{"formula": "Fm-3m Ni(111) on Fm-3m NaI(110)", "xc": "r2SCAN+rVV10 with HSE06 band edges", "remark": "this method failed a lab check: a barrier's change between two metals on one substrate", "barrier height Φ_Bn [eV]": 1.57, "barrier height Φ_Bp [eV]": 2.90}
{"formula": "crystalline Ir3Be on amorphous HfO2 with 7 O/nm² between them", "xc": "DFT (r2SCAN)", "remark": "a learned potential made the glass", "work function of the separated electrode [eV]": 5.249, "work of separation W_sep without relaxation [J/m²]": 3.133}
{"formula": "Al0.625Ga0.375As0.6875P0.3125/AlAs on GaAs(110)", "xc": "HSE06 with spin–orbit coupling", "conduction band offset ΔE_c (positive if lower in Al0.625Ga0.375As0.6875P0.3125) [eV]": -0.109, "valence band offset ΔE_v (positive if lower in AlAs) [eV]": 0.111, "computed bandgap of Al0.625Ga0.375As0.6875P0.3125 [eV]": 1.967, "computed bandgap of AlAs [eV]": 1.969}
{"formula": "Fe contact to AlGaAs2(110)", "xc": "r2SCAN with HSE06 band edges", "remark": "this method failed a lab check: a barrier's change between two contacts on one III–V crystal; this method failed a lab check: a barrier's change between two nitrides or other such compounds on Si or Ge", "barrier height Φ_Bn [eV]": 0.63, "barrier height Φ_Bp [eV]": 1.11}